Calculated properties

crystal  symmetry  system  functional  remark  result
a Ga dangling bond (backed by three N) near the interface of SiO2 on the polar faces of Al0.25Ga0.75N  -  0.6 Å into the Al0.25Ga0.75N from interface 1, the metal face, (0001), of Al0.25Ga0.75N against SiO2, total charge 0, reaction: among the atoms of Ga-H + HF, a step that breaks Ga-H and F-H and forms Al-F and H-H  hybrid DFT (HSE06)  one path at one site in one model; a more direct path may be much lower; an end point may not be fully relaxed; not checked against measurements  transition-state energy relative to the isolated neutral passivated site and gas-phase HF -0.35 eV
zincite (ZnO)  -  substitutional tellurium on the oxygen site, charge +1, spin 1/2, about C1 symmetry, nucleus: O with 4 Zn at 1.94 to 1.99 Å, 3.25 Å from the atom with the most spin  hybrid DFT (HSE06)  -  isotropic hyperfine interaction with the oxygen-17 nucleus -11.4 MHz; A<sub>dip</sub>(¹⁷O) (A∥ = A<sub>iso</sub> + 2A_dip) -6.80 MHz; ¹⁷O quadrupole coupling constant -1.67 MHz; EFG asymmetry parameter η 0.64; spin-up minus spin-down electron count in the atom's Voronoi cell 0.039 electrons; local s-channel spin population (PAW-sphere projection) 0.002 electrons
Sn atom inserted into amorphous Ni<sub>50</sub>Zr<sub>50</sub>  -  relaxed from the largest voids, mean over sites  RPBE on r²SCAN geometries  not checked against measurements; a learned potential made the glass  E<sub>sol</sub> vs. bulk Sn -0.24 eV
reaction Rh(cod)(Cp)* → Rh(cyclo[CH2CH2CHCHCH2CHCHCH])(Cp)* + H* on Rh(211) precovered with 1.1 (Cp) per nm²  -  1.78 nm² cell, cod: 1,5-cyclooctadiene  harmonic transition-state theory on rev-vdW-DF2  this method missed its lab check on clean surfaces' barriers; an adsorbate's ring lies on the surface, and has nearly left its metal; may be too fast, as any rise to the separated fragments isn't counted  log10 of the forward rate constant in s⁻¹ at 200 °C 7.3; log10 of the forward rate constant in s⁻¹ at 300 °C 8.4; log10 of the forward rate constant in s⁻¹ at 400 °C 9.1
bare Cu(111)  -  surface Cu atom (bonded to 9 Cu, and to N of the adsorbate; 0.1 Å above the adsorbate-free surface's top heavy atom) beside intact adsorbed SiH3(NMe2), coverage 1.14 per nm²  r²SCAN on r²SCAN+rVV10 geometries  -  net Bader charge of the copper atom in the ground state 0.14 e; final-state partial charge on Cu from Bader analysis, including the charge of the core hole 0.64 e
orthorhombic Si2 Ti1  Fddd  substitutional potassium on the titanium site, rich limits set by the pure elements or spontaneous vacancies, ignoring other compounds  PBEsol on r²SCAN geometries  not checked against measurements  solution energy of K under Ti-rich conditions, relative to bulk K 7.52 eV; solution energy of K under Si-rich conditions, relative to bulk K 5.51 eV
amorphous Ga-Zn oxide (Ga:Zn = 1:2)  -  O atom (of a hydroxyl; neighbours Zn at 2.05 Å (which has 4 O), Ga at 2.19 Å (5 O), Zn at 2.19 Å (5 O); H at 0.968 Å; 0.97 Å from the defect) at interstitial H (charge -1; as a hydroxyl; nearest metals Zn at 2.5 Å, Zn at 2.6 Å, Ga at 2.7 Å, Zn at 2.7 Å and Ga at 2.7 Å)  HSE06 on r²SCAN geometries  such values missed their lab check; a learned potential made the glass; metals trap two of the electrons, and in HSE06 such forms are almost never as stable as charge +1; includes a lasting rearrangement of the glass  C_Q(¹⁷O) -6.76 MHz; EFG asymmetry parameter η 0.33
amorphous InGaZnO_x (In/Ga/Zn molar ratio 3/1/2)  -  O atom (bonded to 4 In; 2.95 Å from the defect) at an O vacancy (charge +2; the missing O was bonded to 2 In, 1 Ga and 1 Zn; nearest metals In at 2.0 Å, Ga at 2.1 Å, In at 2.6 Å, Zn at 2.8 Å and Zn at 3.2 Å)  HSE06 on r²SCAN geometries  such values missed their lab check; a learned potential made the glass; includes a lasting rearrangement of the glass  C_Q(¹⁷O) 3.32 MHz
threefold-coordinated As atom (two Ga neighbors, one Al neighbor, one dangling bond) near the Al<sub>2</sub>O<sub>3</sub>/As-terminated GaAs(001) interface  -  1.0 Å into the GaAs from interface 2, the lower As-terminated (001) face of GaAs against Al2O3, total charge 0, reaction: As-H + H2O → As-OH + H2  r²SCAN + harmonic transition-state theory  one path at one site in one model; more than one step, with one saddle converged; only H's modes are counted; no tunnelling; not checked against measurements  hydrogen/deuterium rate ratio of the forward reaction at 125 °C 1.0; hydrogen/deuterium rate ratio of the forward reaction at 400 °C 1.2; KIE (k<sub>H</sub>/k<sub>D</sub>) of the reverse reaction at 125 °C 1.1; KIE (k<sub>H</sub>/k<sub>D</sub>) of the reverse reaction at 400 °C 1.4
Si-Si bond cleavage in Si(OH)<sub>3</sub>-SiH(SiH<sub>3</sub>)<sub>2</sub> (a cluster model of silicon) by F⁻ in aqueous solution  -  3 further explicit waters, etchant at 1 mol/L, associative path  B3LYP-D4/C-PCM  this method missed its lab check  ΔG(lower → upper point) at T = 25 °C using the barrier-determining pair from ωB97M-V 51.1 kJ/mol
α-cristobalite SiO<sub>2</sub>(101) with a single-silanol density of 4.9 nm⁻²  -  band of the O-H stretch of hydrogen-bonded OH bonded to Si (mixed with the antisymmetric C-H stretch of CH3 bonded to N; C-H stretch of CH3 bonded to N; the lower in wavenumber of 2 such; one mode per cell) at the reacting site before the step O-Mo(NMe2)3* → O-MoH(NMe2)2* + MeN=CH2 (earlier: Mo(NMe2)4 binds at O-H and loses NMe2 as HNMe2), 1.6 nm² cell  r²SCAN+rVV10  such values missed their lab check in r2SCAN+rVV10; rough for a hydrogen-bonded group  anharmonic frequency (Morse estimate) 2764 1/cm
regular Si–Si bond with a single additional F atom, near the SiO<sub>2</sub>/Si-strained Si<sub>0.75</sub>Ge<sub>0.25</sub>(001) interface  -  1.5 Å into the Si0.75Ge0.25 from interface 1  hybrid DFT (HSE06)  one site in one model; the passivant doesn't stay bonded at the defect; the defect moves or rebonds away from this site  net spin magnetic moment in charge state +1 0.00 μ_B; minimum bond length at the F atom (F–Si bond), charge state +1 1.601 angstrom; intrinsic atomic orbital (IAO) partial charge of F in charge state +1 -0.54 e
amorphous In-Ga-Zn oxide (In:Ga:Zn = 1:3:2)  -  Ga atom (bonded to 4 O; 3.72 Å from the defect) at an O vacancy (charge +2; the missing O was bonded to 1 In, 1 Ga and 2 Zn; nearest metals Ga at 1.9 Å, Zn at 2.3 Å, Zn at 2.3 Å, In at 2.8 Å and Zn at 3.4 Å)  DFT (r2SCAN)  such values missed their lab check; a learned potential made the glass  ⁷¹Ga quadrupole coupling C_Q (eQV_zz/h) 6.9 MHz; EFG asymmetry parameter η 0.61
Si(100)-(2×1), with one H on each dimer atom  -  band of the bend of SiH bonded to three Si (6 modes per cell) at the reacting site before the step Si-H* + CoCp2 → Si-C5H5* + CoH(C5H5), 1.2 nm² cell  rev-vdW-DF2  not checked against measurements  integrated IR absorption intensity per cell, polarised along the surface normal 0.7 km/mol
wet etching of the Si-N bond in Si(NH<sub>2</sub>)<sub>2</sub>-NH of the ring cluster Si(NH<sub>2</sub>)<sub>2</sub>NH(SiH<sub>2</sub>NH)<sub>3</sub> (silicon nitride model) by HF and H<sub>3</sub>O⁺  -  3 further explicit waters, etchant at 1 mol/L, its parts already together, associative path  r²SCAN-D4/SMD//B3LYP-D4  this method missed its lab check  relative free energy ΔG of the adduct INT3 at 25 °C with the separated reactants as reference -76.6 kJ/mol; ΔG(TS4) vs. separated reactants (Si-F formation, 25 °C) -40.3 kJ/mol; Gibbs free energy change from the separated reactants to the fourth intermediate (an adduct) at 25 °C -122.8 kJ/mol; free energy of TS5 (Si-N bond breaking) at 25 °C with respect to the separated reactants -81.9 kJ/mol; ΔG<sub>PC</sub> relative to isolated reactants (T = 25 °C) -139.7 kJ/mol
SiH<sub>3</sub>SiH<sub>2</sub>SiH<sub>2</sub> adsorbate on Co/Si-terminated CoSi(100) with a preadsorbed iPr-amd density of 1.3 nm⁻²  -  1.56 nm² cell, iPr-amd: N,N'-diisopropylacetamidinate  optB88-vdW//rev-vdW-DF2  the same calculation in rev-vdW-DF2 missed its lab check on clean surfaces  formation energy ΔE<sub>f</sub> with respect to gaseous SiH<sub>4</sub> and H<sub>2</sub> -2.44 eV
gas-phase ligand exchange via proton transfer RuF₅ + CH₃CH(CH₃)OH → Ru(CH₃CH(CH₃)O)F₄ + HF  -  -  r²SCAN-D4//ωB97X-D3(BJ)  the same calculation in ωB97M-V missed its lab check on transition metals' reaction enthalpies  ΔH<sub>rxn</sub> at 298 K -74.6 kJ/mol
beta-Si<sub>3</sub>N<sub>4</sub>  P6<sub>3</sub>/m  substitutional hafnium on the silicon site adjacent to a silicon-on-nitrogen antisite, in its lowest form at each charge  hybrid DFT (HSE06)  the pair may not be bound; the supercell may bias an open shell's anisotropy; not checked against measurements  ε(0/-1) − E<sub>VBM</sub> at ΔV/V = -1.5% (hydrostatic) 3.374 eV; ε(0/-1) − E<sub>VBM</sub> at ΔV/V = +1.5% (hydrostatic) 3.372 eV; defect level E(0/-1) − E<sub>v</sub>, (001) biaxial strain of -2% 3.329 eV; defect level E(0/-1) − E<sub>v</sub>, (001) biaxial strain of +2% 3.409 eV; CTL (0/-1) from the valence band edge at -1% strain, [100] uniaxial loading, most favourable orientation 3.352 eV; CTL (0/-1) from the valence band edge at +1% strain, [100] uniaxial loading, most favourable orientation 3.363 eV
4H-SiC  P63mc  P on Si's site next to a vacancy of Si, on the hexagonal site of Si and the quasi-cubic site of Si, net spin 3 μB at charge 0 and 2 μB at charge -1, in a metastable form at charge -1  HISS  the spin is unsure; the carrier moves to other atoms on the way, and a lower barrier may exist; such barriers missed their lab check, and real ones can be far lower  Marcus barrier for conduction-band electron capture by the 0 charge state 0.78 eV
Ruddlesden-Popper form of Sr<sub>4</sub>Ti<sub>3</sub>O<sub>10</sub>  -  (001) film at +0.5% biaxial strain, space group I4/mmm, the ideal Ruddlesden-Popper cell's axes a ≤ b  r²SCAN+rVV10  this method missed its lab check; functionals disagree on whether it's polar; r2SCAN+rVV10 missed a lab check of how strain shifts anatase's soft mode  soft-mode frequency ω<sub>s</sub> in the a direction 32 1/cm; soft-mode frequency (E ∥ b) 32 1/cm; fraction of the a-axis ionic permittivity due to the soft mode 0.95; ratio of the soft-mode dielectric strength to the ionic permittivity along b 0.95
paraguanajuatite (Bi<sub>2</sub>Se<sub>3</sub>)  -  substitutional rhenium on the bismuth site, with the pure elements as reservoirs  rev-vdW-DF2 with HSE06 band edges  not checked against measurements  formation energy (E<sub>F</sub> = E<sub>g</sub>/2) 1.94 eV; stable charge state q at midgap E<sub>F</sub> 1 e
hexagonal Si2 Ta1  P6<sub>2</sub>22  free-standing [2-1-10] NW (diameter 0.59 nm), 9 atoms per repeat, as Ta3Si6  RPBE on rescaled r²SCAN geometries  not checked against measurements; partly reconstructed from the ideal cut  excess energy with respect to bulk at 0 K 1.160 eV per atom; excess energy per unit nominal surface area at 0 K 1.86 J m⁻²
orthorhombic C1 N4 Si2  Aea2  substitutional molybdenum on the carbon site  DD-RSH-CAM  a further charge may be stable  upper limit of the stable charge-state range 2 e
gaseous SiHFClI  -  name: chlorofluoroiodosilane  binary-encounter-Bethe (BEB) theory on G0W0 levels//ωB97X-D3(BJ)  not checked against measurements  100 eV total electron ionisation (EI) cross-section 11.8 Å²; 200 eV total electron ionisation (EI) cross-section 9.11 Å²; 500 eV total electron ionisation (EI) cross-section 5.26 Å²; 1000 eV total electron ionisation (EI) cross-section 3.17 Å²
free-standing rutile (P42/mnm) GeO<sub>2</sub>(110) slab with 4 cation layers  -  2×1 cell, with 2 NH3 taken up on each face per 36 Å² cell  LDA on r²SCAN+rVV10 geometries  not checked against measurements; sensitive to the arrangement of H  size of the vacuum-level shift from one face to the other 0.00 eV
non-crystalline GeSe<sub>2</sub>  -  reaction Ge-Se + HF → Ge-F + H-Se of one molecule with one Ge-Se bond, at one 2.56 Å bond picked for a low transition state, with the attacked Ge bonded to 2 Se, and the leaving Se to 2 Ge at an angle of 111° to the bond  r²SCAN on r²SCAN+rVV10 geometries  barely checked against measurements; a learned potential made the glass; other bonds change too; probably about 0.2 eV too low, to judge by coupled cluster on molecules  relative TS energy ΔE<sub>TS</sub> (w.r.t. the gas-phase reactant and guest-free glass) 0.49 eV; energy barrier relative to the most stable pre-reaction complex at the bond 0.50 eV
0.25 ML O(fcc)/Ir(111)-(2×2)  -  Ti atom (bonded to 4 I, and to O and 2 Ir of the surface) of intact adsorbed TiI4, coverage 0.98 per nm²  r²SCAN ΔSCF on r²SCAN+rVV10 geometries  not checked against measurements; at best metastable, as a reacted form is lower; a bond of the surface opens; less sure for a transition metal in a compound  core-level Ti 2p3/2 binding-energy shift (relative to Ti bonded to 4 I in gaseous titanium tetraiodide, after adding the adsorbate-free surface's work function) -2.64 eV; initial-state part of the Ti 2p3/2 shift (relative to Ti bonded to 4 I in gaseous titanium tetraiodide, after adding the adsorbate-free surface's work function) -0.37 eV; final-state (screening) part of the Ti 2p3/2 shift (relative to Ti bonded to 4 I in gaseous titanium tetraiodide, after adding the adsorbate-free surface's work function) -2.27 eV
amorphous InGaZnO_x (In/Ga/Zn molar ratio 5/1/3)  -  Zn atom (bonded to 4 O; 2.91 Å from the defect) at an O vacancy with one H 3.7 Å away (charge +1; as H on metal; the missing O was bonded to 3 In and 1 Zn; the metals nearest to the vacant site are Zn at 1.6 Å, In at 2.1 Å, In at 2.6 Å, Zn at 3.0 Å and In at 3.0 Å)  DFT (r2SCAN)  such values missed their lab check; a learned potential made the glass  ⁶⁷Zn quadrupolar coupling constant C_Q -19.4 MHz; EFG asymmetry parameter η 0.48
initially bare Mo(100), after adsorbing 5.1 H per nm²  -  0.79 nm² cell  rev-vdW-DF2//r²SCAN+rVV10  a rebuilt layer, which a real surface needn't reach; r2SCAN+rVV10 missed its lab check on level shifts; r2SCAN+rVV10's magnetism here may be an artefact  work function Φ 4.72 eV; ΔΦ relative to the unmodified surface 0.36 eV
amorphous gallium-zinc oxide (2:1 Ga:Zn)  -  O atom (bonded to 2 Ga and 2 Zn at 1.90 to 2.09 Å), defect-free, quenched sample 8  r²SCAN with semicore states  such values missed their lab check; a learned potential made the glass  C_Q(¹⁷O) -2.10 MHz
one HCl molecule on free-standing monolayer h-BN with a 13-atom hole (the three rings about one B) whose 9 rim atoms each carry one H  -  -  r²SCAN+rVV10  -  zero-point contribution to the permeation TS energy with respect to the isolated gas-phase species 0.027 eV
Hf1 O4 Zr1  Pc  substitutional yttrium on the hafnium site adjacent to an interstitial hydrogen atom, polar orthorhombic phase, Hf and Zr in alternate (001) planes, charge 0  DFT (r2SCAN)  -  q<sub>Bader</sub>(O) for one atom 1.1 Å from the defect center -1.36 e; q<sub>Bader</sub>(O) for one atom 2.0 Å from the defect center -1.36 e; q<sub>Bader</sub>(O) for one atom 2.2 Å from the defect center -1.35 e; q<sub>Bader</sub>(O) for one atom 2.4 Å from the defect center -1.32 e; q<sub>Bader</sub>(Zr) for one atom 2.7 Å from the defect center 2.65 e; q<sub>Bader</sub>(O) for one atom 2.8 Å from the defect center -1.34 e